| Compound | Space group | Functional | Plasma energy [eV] | RMS Fermi velocity [×10⁵ m/s] | λ × ρ0 [×10⁻¹⁶ Ω m²] | Minimum plasma energy ħω_p [eV] | Maximum plasma energy ħω_p [eV] | ρλ along the most favorable axis [×10⁻¹⁶ Ω m²] |
|---|---|---|---|---|---|---|---|---|
| Nb3Mo2Au | P4/mmm | r²SCAN | 4.49 | 3.72 | 10.8 | 4.20 | 5.01 | 10.1 |
| Ti3GeCN | P-3m1, No. 164 | r²SCAN | 3.44 | 4.01 | 19.0 | 2.92 | 3.66 | 15.9 |